formula, system, theory, remark, ¹⁷O quadrupolar coupling constant C_Q [MHz], quadrupolar asymmetry parameter η_Q
amorphous InGaZnO4 (cooled at 3 K/ps), "O atom (neighbours Ga at 1.83 Å (which has 4 O), In at 2.07 Å (5 O), Zn at 2.31 Å (5 O); 2.54 Å from the defect) at interstitial H (charge -1; as H on metal; nearest metals Zn at 1.6 Å, Zn at 1.8 Å, Ga at 2.8 Å, Ga at 3.0 Å and In at 3.1 Å)", HSE06 on r²SCAN geometries, such values missed their lab check; a learned potential made the glass; usually not the lowest form at this charge, -4.98, 0.85